NbVInC (P-3m1) / RPA@r²SCAN / formation energy from the elements -0.5 eV atom⁻¹
AlSe, ultrathin sheet, ε_biax = +1% in plane / DFT (r2SCAN) / VBM depth below vacuum 6.0 eV
YPt2Zn3 (P6/mmm) / PET-OMat-S (machine-learned potential) (remark: without LO-TO splitting) / highest optical phonon frequency at Γ 249 1/cm
LiBa4Bi3O12 (Im-3m), in the LiBa4Ta3O12 lattice / hybrid DFT (HSE06) / calculated minimum direct band gap 2.356 eV / median energy of optical excitations 10.05 eV